DFT results

## Ta4CoSi [I422], -0.8% uniaxial strain along [110]
r²SCAN results
density of states N(E) averaged over approximately EF ± 0.2 eV: 0.842 states/eV per atom
strain energy Es: 0.954 meV/atom
uniaxial stress σ (positive in tension): -2.568 GPa

## Ta5Zn [P-62m]
r²SCAN results
density of states N(E) averaged over approximately EF ± 0.2 eV: 1.286 states/eV per atom

## WC-type ZrS
HISS results
density of states N(E) averaged over approximately EF ± 0.2 eV: 0.046 states/eV per atom

## NbAuAl [P63/mmc]
HSE06 results
density of states N(E) averaged over approximately EF ± 0.2 eV: 0.385 states/eV per atom
Hill shear modulus: 79.58 GPa
polycrystalline Young's modulus (Hill): 206.9 GPa
c11: 293.2 GPa
c12: 142.4 GPa
c13: 106.6 GPa

## MgPtPdSn [F-43m], on the lattice of MgPtPdAl
GGA-PBEsol results
density of states N(E) averaged over approximately EF ± 0.2 eV: 0.320 states/eV per atom
average Fermi velocity: 10.14 10⁵ m/s
unscreened plasma energy averaged over polarisation directions: 7.851 eV
ρ × λ (directional average): 8.371 10⁻¹⁶ Ω m²

## MoRh2Al [I4/mmm]
LDA results
density of states N(E) averaged over approximately EF ± 0.2 eV: 0.983 states/eV per atom
average Fermi velocity: 2.541 10⁵ m/s
largest single-site spin moment (m_max): 0.000 Bohr magnetons

## Sc4SnC2Sb [P-6m2]
GGA-PBEsol results
density of states N(E) averaged over approximately EF ± 0.2 eV: 0.365 states/eV per atom
Hill shear modulus: 68.39 GPa
polycrystalline Young's modulus (Hill): 168.0 GPa
c11: 205.3 GPa
c12: 62.18 GPa
c13: 48.57 GPa

## AgInSn [I4mm]
GGA-PBEsol results
remark: doubtful
density of states N(E) averaged over approximately EF ± 0.2 eV: 0.460 states/eV per atom
average Fermi velocity: 10.56 10⁵ m/s